At the r2SCAN level, an hcp Ru(0001) – FeB-type TiSi(010) heterointerface (bottom-to-top order, 15:3 surface-cell match, maximum strain 1.6%, 8° twist between close-packed rows of successive crystals) (remark: this method missed its lab check; an idealized interface; it has moments that may be an artifact) shows a work of adhesion between bottom Ru and top TiSi of 4.31 J m⁻².

According to one-shot HSE06 on r²SCAN+rVV10 orbitals and geometries, a free-standing (110) film of 5 cation layers cut from polar orthorhombic (Pmn21) HfO2 (indexed on a 3.4 × 5.1 × 3.8 Å cell, with 2 H2O taken up on each face per 47 Å² cell) (remark: this method missed its lab check; sensitive to the arrangement of H; the k-mesh can miss a band edge) has a bulk-based ionization potential (IP) of the surface with higher E_vac of 7.60 eV and an ionisation energy I from bulk E_v at the face with lower E_vac of 7.57 eV.